Simulation summary

We ran r2SCAN on RbZn13 (Fm-3c) and found that its formation energy is -0.1 eV per atom.
When CaGaC3 (P63/mmc) is calculated with r2SCAN, the theoretical band gap is 0.0 eV.